DFT results

tetragonal Ni₆Ga₄AlIn (I4/mmm)
functional: r²SCAN
frequency of the lowest Γ-point optical mode (negative values denote imaginary frequencies): 65.63 cm-1

trigonal TaWS₃Se (P3m1)
functional: LDA
electronic density of states near the Fermi level (within about 0.2 eV): 0.441 states/eV per atom